AgGa11O17 [Cmcm] by r²SCAN → net magnetic moment μ 0.00 Bohr magnetons per atom
SZO [R-3c] by r²SCAN → net magnetic moment μ 0.00 Bohr magnetons per atom
CsZr6Te2 [I4/mmm] by r2SCAN+rVV10 → net magnetic moment μ 0.00 Bohr magnetons per atom
Y3Cu2Al9 [Immm] by r²SCAN → net magnetic moment μ 0.00 Bohr magnetons per atom